Computed values

Task: estimate the rev-vdW-DF2 result for WSn$_{4}$S$_{8}$Se$_{2}$ (space group P3m1).
Answer: calculated E$_{gap}$ 0.00 eV

Q: What does hybrid DFT (HSE06) give for Ag2InAsS4 (space group I-4)?
A: The formation energy is -0.21 eV atom⁻¹.